DFT-r2SCAN predicts that the LaCuTe2 (11-1) surface (P21/c) has an ionization energy of 4.8 eV.
DFT-r2SCAN gives the (100) surface of RaYInO4 (Pca21) an ionization energy of 4.1 eV.
r²SCAN+U predicts that the Mg3WO6 (01-12) surface (R-3) has an ionization energy of 6.2 eV.
r²SCAN+rVV10 gives the (100) surface of CdBe2Se3 (Cmc21) an ionization energy of 6.5 eV.
DFT-r2SCAN gives the AgAl3As2Te2 (001) surface (P-4m2) an ionization energy of 4.6 eV.
DFT-r2SCAN predicts that the chalcopyrite LiInTe2 (110) surface has an ionization energy of 5.8 eV.
r²SCAN+rVV10 gives the chalcostibite-type CuSbSe2 (001) surface an ionization energy of 5.4 eV. Experimentally, CuSbSe2 (Pnma) has an ionisation energy of 4.88 eV (hydrazine solution-processed film).
DFT-r2SCAN predicts that the Ti2Sn3O10 (010) surface (Cmm2) has an ionization energy of 7.8 eV.